Calculated properties

Mg6InSn12 (R-3) was studied in DFT-r2SCAN, where its calculated SOC-corrected band gap equals 0.00 eV.
V2GdK2RbO8 (P-3m1, no. 164) was studied in r²SCAN shifted to the HSE06 gap, where its refractive index in the long-wavelength limit equals 1.83, its high-frequency dielectric constant ε_∞ equals 3.36, its n at 589 nm equals 1.87, its static electronic birefringence equals 0.064, its birefringence Δn at 589 nm equals 0.067 and its ν_d equals 29.
Within DFT-r2SCAN, Rh3TiHf4 (Pmmm, no. 47) is found to have an electric field gradient V_zz at Ti of -3.70 ×10²¹ V/m², an EFG asymmetry parameter η at the Ti site of 0.18, a magnitude of the Ti quadrupole coupling constant of 22.1 MHz and a highest nuclear quadrupole resonance frequency of titanium of 4.71 MHz.
AlIn2Sr3 (Pnma, no. 62) was studied in DFT-r2SCAN, where its heat of formation equals -0.43 eV/atom.
NaMn3C4O12 (R32, no. 155) was studied in DFT-HSE06, where its calculated bandgap equals 0.00 eV.
Cs4UO11C3 (C2/c, no. 15) was studied in DFT-r2SCAN, where its average atomic basin volume of cesium from Bader analysis equals 35.6 Å^3, its average atomic basin volume of uranium from Bader analysis equals 14.2 Å^3, its average atomic basin volume of carbon from Bader analysis equals 3.5 Å^3 and its average atomic basin volume of oxygen from Bader analysis equals 16.7 Å^3.
Within r²SCAN+rVV10, Pu3CrTl4S8 (R-3m, no. 166) is found to have a μ_0M_s of 0.52 T.
Au9Ag2Mn (P4/mmm, no. 123) was studied in DFT-r2SCAN, where its Mn spin moment magnitude (with SOC) equals 4.37 μ_B.
Cu2FeV3P6O24 (P1, no. 1) was studied in r²SCAN+U, where its μ_0M_s equals 0.14 T and its Fermi-level spin polarization equals -100 %.
GeVO4 (I-4, no. 82) was studied in r²SCAN+U, where its m_n* parallel to the (001) plane equals 19 m_e and its m_e* along c equals 5.4 m_e.
In2Pt2Pd3 (C2/m, no. 12) was studied in DFT-r2SCAN, where its DOS at E_F equals 0.38 per eV per atom.
Cu8Ni4La (I4/mmm, no. 139) was studied in DFT-r2SCAN, where its average volume per atom equals 12.9 Å^3/atom.